Calculated properties

Crystal, Space group, Case, Theory, Remark, Result
Nb3V2 intermetallic, Fmmm, -, HSE12, doubtful: it relaxed to a cell whose proportions differ from the given one's by over 8%, DOS within ~0.4 eV of E_F 0.964 states/eV per atom
GeNb2SiSb2, P-4m2, -, DFT-PBEsol, -, DOS within ~0.4 eV of E_F 0.234 states/eV per atom
iron aluminum silicide (Fe3AlSi2), P4/mmm, -, HISS, -, DOS within ~0.4 eV of E_F 0.169 states/eV per atom
WV3S6Te2, P3m1, -, r2SCAN+rVV10, -, DOS within ~0.4 eV of E_F 0.278 states/eV per atom; spin polarization near E_F -22.45 %; largest local spin magnetic moment μ_spin 1.051 Bohr magnetons
scandium cobalt iridium boride (ScCoIr2B2), Cccm, -1% equibiaxial strain in (010), DFT-HSE06, doubtful: the differences between the cells may be largely numerical noise or rounding, DOS within ~0.4 eV of E_F 0.251 states/eV per atom
Ta3AlC2 MAX phase, -, at 16 GPa, DFT (LDA), -, DOS within ~0.4 eV of E_F 0.163 states/eV per atom
Mg2HfZr7Zn2 intermetallic, I4mm, -, DFT-PBEsol, -, DOS within ~0.4 eV of E_F 0.925 states/eV per atom
NbTeS, P2/m, -, HSEsol, -, DOS within ~0.4 eV of E_F 0.418 states/eV per atom